First-principles data

Calculations on Mn3Fe4 [C2/m, #12] with DFT-HSE06 yield a DOS near EF (about ±0.2 eV) of 0.420 states/eV per atom, a spin polarisation in the vicinity of the Fermi level of -56.00 % and a maximum local spin moment of 3.602 μ_B.
Calculations on the Co5Ni2 (001) surface [C2/m, #12] (5.4 Å thick) with AM05 yield a DOS near EF (about ±0.2 eV) of 1.378 states/eV per atom, a spin polarisation in the vicinity of the Fermi level of -77.02 % and a maximum local spin moment of 1.959 μ_B.
With SCAN+rVV10, we obtain for the VMoFe2 (110) surface [P4/mmm, #123] (7.7 Å thick) a DOS near EF (about ±0.2 eV) of 0.933 states/eV per atom.
Calculations on the HfNb2Sn (010) surface [P2_1/m, #11] (3.6 Å thick) with r²SCAN+D3(BJ)+SOC yield a DOS near EF (about ±0.2 eV) of 0.977 states/eV per atom.
With r²SCAN+D3(BJ)-ATM+SOC, we obtain for the La3AuGa3Ge2 (10-10) surface [P-62m, #189] (18.9 Å thick) a DOS near EF (about ±0.2 eV) of 0.433 states/eV per atom.
With DFT-r2SCAN, we obtain for TaNb2Al [P4/mmm, #123] a DOS near EF (about ±0.2 eV) of 0.596 states/eV per atom.
With rev-vdW-DF2, we obtain for a (001)-oriented film of Ir2Ni (approximately 12 Å thick, {110} in cubic notation, with palladium replacing the outermost iridium) a DOS near EF (about ±0.2 eV) of 1.353 states/eV per atom.
Calculations on the Ni2In2Bi (11-20) surface [P3m1, #156] (6.6 Å thick) with DFT-HSE06 yield a DOS near EF (about ±0.2 eV) of 0.331 states/eV per atom.
With DFT-r2SCAN, we obtain for the RuCo3 (10-10) surface [P-3m1, #164] (11.1 Å thick) a DOS near EF (about ±0.2 eV) of 0.874 states/eV per atom, a spin polarisation in the vicinity of the Fermi level of -43.04 % and a maximum local spin moment of 2.075 μ_B.
With r²SCAN+rVV10, we obtain for the (110) surface of Ti3Al7 [C2/m] (15.0 Å film) a DOS near EF (about ±0.2 eV) of 0.460 states/eV per atom.
Calculations on Ti3VCN3 [R3m, #160] with DFT-r2SCAN yield a DOS near EF (about ±0.2 eV) of 0.414 states/eV per atom.
Calculations on CaPtPdIn [F-43m, #216] with r²SCAN+SOC yield a DOS near EF (about ±0.2 eV) of 0.452 states/eV per atom and a mean magnitude of the group velocity on the Fermi surface of 7.250 10⁵ m/s.